First-principles data

When gaseous HfH(iPr)3 (name: hydridotriisopropylhafnium) is calculated with ωB97X-D3(BJ), the largest C-Hf-H angle is 116 degrees.